First-principles data

DFT (LDA) run on LiCo₂GaO₄ (space group C2/m, #12), under 8 GPa (remark: doubtful) finished: average DOS within approximately ±0.2 eV of the Fermi level = 0.168 states/eV per atom
DFT-PBE run on AgCuO (space group Cmme, #67), uniaxially strained by +1.2% along [001] finished: lowest Γ-point phonon frequency excluding acoustic modes (imaginary reported as negative) = 28.38 cm-1